Calculated properties

compound	space group	case	functional	surface energy [J/m2]
NbCr₄C₃	R3̄m, no. 166	(011̄5) facet	r2SCAN meta-GGA	2.1
Ra₂Sb₂Te₃	R3̄m, no. 166	(0001) facet	r2SCAN+rVV10	0.4